Calculated properties

| formula | case | theory | remark | initial-state average ICOHP of the back bonds to Hf left unbroken, for surface O that gains 2 added H neighbors [eV] | average O-Hf back-bond ICOHP after surface modification (unbroken bonds, surface O with 2 added H) [eV] |
|---|---|---|---|---|---|
| initially bare monoclinic HfO2(-111), after adsorbing 5.3 HF per nm² | 1.31 nm² cell | r2SCAN+rVV10 | a rebuilt layer, which a real surface needn't reach; from a provisional projection | -6.98 | -3.49 |